Calculated properties

formula  space group  method  (1/ρ)(dρ/dT) at 300 K [% per K]  volume resistivity at 77 K [μΩ-cm]  lowest 8 nm nanowire resistivity among the three axes at 300 K [μΩ-cm]  electronic mean free path λ at T = 300 K weighted by contribution to the current [nm]  Drude relaxation time at 300 K [fs]  electronic thermal conductivity LσT at 300 K (Wiedemann–Franz) [W m-1 K-1]
DyCu2In  Fm-3m  r²SCAN  0.35  3.3  30  9.4  12  44